Calculated properties

| Compound | System | Theory | Remark | Result |
|---|---|---|---|---|
| bare rutile SnO2(110) | etch step *SnBr2 + HBr(g) → *SnBr2-Br + H (on 1 O) (HBr splitting its H-Br bond; once the site has reacted with 2 HBr), 1.29 nm² cell | RPBE//r²SCAN+rVV10 | not checked against measurements; a surface atom is also pulled from its site; other bonds change too; sensitive to the slab's thickness; the product isn't quite the equation's | energy of reaction (infinitely separated reactants to product) -2.25 eV |
| a-SiO2 with 4.1 OH/nm² | reaction O-H* + O-NbCl4* → (O)2NbCl3* + HCl (later ligand exchange; following O-H* + NbCl5 → O-NbCl4* + HCl; the grafted Nb is bonded to one O and one OH of the surface), A = 1.45 nm² per surface cell | ωB97M-V//r²SCAN+rVV10 with a CCSD(T) cluster correction | not checked against measurements; one patch of a glass that a learned potential made | ΔE to the non-interacting products (reaction energy) 0.76 eV; ΔE_rxn (adsorbed products, before desorption) 0.41 eV; desorption energy of the gaseous product 0.35 eV |
| reaction TiBr* + H* → Ti* + HBr* on Si/Ti-terminated C54-TiSi2(131) (axes a < b < c) | - | rev-vdW-DF2 | this method puts whole depositions too far uphill | reaction energy for separately adsorbed reactants and products 2.28 eV |
| CHCHCH* → C2H2* + CH* on the Ni/Si-terminated NiSi(010) surface (b < a < c) | - | rev-vdW-DF2 | not checked against measurements | reaction energy for separately adsorbed reactants and products -0.10 eV |
| reaction CoCp(CO)2* → CoCp(CO)* + CO* on Co/Si-terminated CoSi2(110) | - | optB88-vdW//rev-vdW-DF2 | this method puts whole depositions too far uphill | reaction energy for separately adsorbed reactants and products -1.21 eV |
| SiH4* dissociation into SiH3* and H* on Si-terminated NbSi2(10-12) with 16.9 preadsorbed Nb atoms per nm² | in-plane cell area 1.53 nm² | rev-vdW-DF2 | not checked against measurements; the surface itself rearranges; the layer rearranges into a lower form than its reference; an adsorbed state may be short-lived; it may split as it lands; the layer is metastable | reaction energy for separately adsorbed reactants and products -0.75 eV |
| non-crystalline SiOCN with 11 atom % H (represented by Si40O40N18C10H14) | reaction Si-N + H2S → Si-SH + H-N of one molecule with one Si-N bond, at one 1.74 Å bond picked for a low transition state, with the attacked Si bonded to 1 O, 1 N and 2 C, and the leaving N to 1 H and 2 Si at angles of 113° and 121° to the bond | rev-vdW-DF2 on r²SCAN+rVV10 geometries | the same calculation in r2SCAN+rVV10 missed its lab check on reaction energies; the glass is a bond-switching model; the attacked bond doesn't fully break | ΔEr with respect to the isolated gas molecule and the empty glass host (exothermic if < 0) 0.19 eV |
| the reaction SiH4* + I* → SiH3* + HI* on Mo/Si-terminated tetragonal MoSi2(110) | - | RPBE//rev-vdW-DF2 | not checked against measurements | reaction energy for separately adsorbed reactants and products 1.16 eV |